formula & case & method & remark & result \\
\hline
Si–H bond-breaking reaction of silicon with HF in aqueous media (cluster model: Si(SiH$_{3}$)F$_{2}$–H) & 3 further explicit waters, etchant at 1 mol/L, associative path & ωB97M-V/C-PCM//B3LYP-D4 & this method missed its lab check & G$_{rel}$ of the reactant complex (RC) at 25 °C, with the infinitely separated reactants set to zero 20.7 kJ mol⁻¹; G$_{rel}$ of the Si–F bond-forming, H-transfer transition state TS1 (25 °C, zero at separated reactants) 28.4 kJ mol⁻¹; ΔG(separated reactants → intermediate adduct) at 25 °C 26.5 kJ mol⁻¹; ΔG(separated reactants → TS2) for Si–H bond cleavage with transfer of H at 25 °C 57.8 kJ mol⁻¹; G(product complex) − G(separated reactants) at 25 °C -64.7 kJ mol⁻¹ \\
aqueous cleavage of the Si-O bond of Si(OSiH3)F2-OSiH3 (a cluster model of SiO2) by water (helped by NH4⁺) & 3 further explicit waters, etchant at 1 mol/L, associative path & PBE0-D3(BJ)/SMD//B3LYP-D4 & this method missed its lab check & G$_{rel}$ of the reactant complex (RC) at 25 °C, with the infinitely separated reactants set to zero 39.4 kJ mol⁻¹; ΔG of TS1 for Si-O bond formation at 25 °C with respect to the separate reactants 52.2 kJ mol⁻¹; Gibbs free energy of the first intermediate (adduct) relative to the separated reactants at 25 °C 44.4 kJ mol⁻¹; relative free energy of the second transition structure (H transfer) at 25 °C, with the sum of the isolated reactants set to zero 44.7 kJ mol⁻¹; Gibbs free energy change from the separated reactants to the second intermediate, an adduct, at 25 °C 40.6 kJ mol⁻¹; G(INT3, adduct) − G(separated reactants) at 25 °C 51.6 kJ mol⁻¹ \\
aqueous cleavage of the Si-N bond of Si(NH2)3-NHSiH3 (a cluster model of silicon nitride) by water (helped by acetic acid) & 3 further explicit waters, etchant at 1 mol/L, associative path & LC-ωPBE-D3(BJ)/SMD//B3LYP-D4 & this method missed its lab check & G$_{rel}$ of the reactant complex (RC) at 25 °C, with the infinitely separated reactants set to zero -5.2 kJ mol⁻¹; ΔG of TS1 for Si-O bond formation at 25 °C with respect to the separate reactants 20.4 kJ mol⁻¹; Gibbs free energy of the first intermediate (adduct) relative to the separated reactants at 25 °C -6.5 kJ mol⁻¹; Gibbs free energy change from the separated reactants to the second intermediate, an adduct, at 25 °C -11.1 kJ mol⁻¹; TS3 free energy referenced to the free reactants (H transfer, 25 °C) 3.0 kJ mol⁻¹; G(INT3, adduct) − G(separated reactants) at 25 °C -32.8 kJ mol⁻¹ \\
the aqueous cleavage of the Si-H bond of SiH(GeH3)2-H (a cluster model of SiGe) by F⁻ & 3 further explicit waters, etchant at 1 mol/L, associative path & ωB97M-V/C-PCM//B3LYP-D4 & this method missed its lab check & G$_{rel}$ of the reactant complex (RC) at 25 °C, with the infinitely separated reactants set to zero 45.4 kJ mol⁻¹; ΔG of TS1 for Si-F bond formation at 25 °C with respect to the separate reactants 46.0 kJ mol⁻¹; ΔG(separated reactants → intermediate adduct) at 25 °C 37.6 kJ mol⁻¹; ΔG(separated reactants → TS2) for Si–H bond cleavage with transfer of H at 25 °C 119.6 kJ mol⁻¹; G(product complex) − G(separated reactants) at 25 °C -29.4 kJ mol⁻¹ \\
the aqueous cleavage of the B-O bond of B(OH)2-OB(OH)2 (a cluster model of B2O3) by HF with H3O⁺ & 3 further explicit waters, etchant at 1 mol/L, its parts already together, associative path & ωB97M-V/SMD//B3LYP-D4 & this method missed its lab check & G$_{rel}$ of the reactant complex (RC) at 25 °C, with the infinitely separated reactants set to zero 31.4 kJ mol⁻¹; free energy of TS1 with respect to the isolated reactants at 25 °C (B–F formation with 3 H transfers) 50.2 kJ mol⁻¹; Gibbs free energy of the first intermediate (adduct) relative to the separated reactants at 25 °C 11.5 kJ mol⁻¹; Gibbs free energy change from the separated reactants to the second intermediate, an adduct, at 25 °C 21.9 kJ mol⁻¹; free energy of the third transition state (B-O bond breaking) with respect to the isolated reactants at 25 °C 28.7 kJ mol⁻¹; G(product complex) − G(separated reactants) at 25 °C 9.7 kJ mol⁻¹ \\
aqueous-phase cleavage of the SiF$_{2}$-Si backbond by HF on an edge of the H-capped Si10 cage model of Si(100) & 3 further explicit waters, etchant at 1 mol/L, associative path & PBE0-D3(BJ)/SMD//B3LYP-D4 & this method missed its lab check & G$_{rel}$ of the reactant complex (RC) at 25 °C, with the infinitely separated reactants set to zero 31.9 kJ mol⁻¹; ΔG(separated reactants → intermediate adduct) at 25 °C 26.3 kJ mol⁻¹; ΔG‡ of TS2 for Si–Si scission with 2 H transfers at 25 °C, measured from the separated reactants 66.5 kJ mol⁻¹; G(product complex) − G(separated reactants) at 25 °C -47.5 kJ mol⁻¹ \\
Si–C bond scission in SiF$_{3}$-CH$_{3}$, a molecular model of low-k organosilicate glass, via acidic hydrolysis with H$_{3}$O⁺ in water & 1 further explicit water, etchant at 1 mol/L, associative path & PBE0-D3(BJ)/SMD//B3LYP-D4 & this method missed its lab check; with so few waters the separated reactants lie too high, so the etchant seems too reactive & G$_{rel}$ of the reactant complex (RC) at 25 °C, with the infinitely separated reactants set to zero 33.7 kJ mol⁻¹; ΔG(separated reactants → intermediate adduct) at 25 °C 84.8 kJ mol⁻¹; Gibbs energy of the second transition state relative to the separated reactants (Si-O forms, Si-C breaks and H transfer, 25 °C) 201.3 kJ/mol \\
aqueous-phase silicon–oxygen bond cleavage by HF$_{2}$⁻ in hydrogen silsesquioxane modeled as the SiH(OSiH$_{3}$)$_{2}$–OSiH$_{3}$ cluster & 3 further explicit waters, etchant at 1 mol/L & ωB97M-V/C-PCM//B3LYP-D4 & this method missed its lab check & G$_{rel}$ of the reactant complex (RC) at 25 °C, with the infinitely separated reactants set to zero 43.5 kJ mol⁻¹; G(product complex) − G(separated reactants) at 25 °C 17.2 kJ mol⁻¹ \\